Calculated properties

HSE06 run on LiYS2 (I41/amd), (101) surface, 9.7 Å film finished: specific surface energy = 0.49 J/m²
PBEsol run on Ru₂VMg(1 1 0) surface (P4/mmm, No. 123), 6.3 Å film finished: specific surface energy = 2.44 J/m²
HSE12s run on Ag₅Pd₄(0 0 1) surface (I4/mmm, No. 139), 7.9 Å film (remark: doubtful: it includes the strain energy of another functional's geometry) finished: specific surface energy = 1.10 J/m²
PBEsol run on W (Pm-3n), (110) surface, 11.6 Å film finished: specific surface energy = 3.90 J/m²; vs experiment: W (Im-3m): mean surface energy 3 J/m²
PET-MAD-S 1.6 (machine-learned potential) run on AlAuLa(1 0 0) surface (Imm2, No. 44), 6.9 Å film finished: specific surface energy = 1.30 J/m²
HISS run on GaNaSi(112̄0) surface (P6₃/mmc, No. 194), 4.1 Å film (remark: doubtful: it includes the strain energy of another functional's geometry) finished: specific surface energy = 0.85 J/m²
r2SCAN run on Ga₂Sr₂Ge(0 1 0) surface (C2/m, No. 12), 6.3 Å film finished: specific surface energy = 0.77 J/m²
optPBE-vdW run on Nb5Mo3 (P4/mmm), (110) surface, 11.3 Å film (remark: doubtful: it includes the strain energy of another functional's geometry) finished: specific surface energy = 2.52 J/m²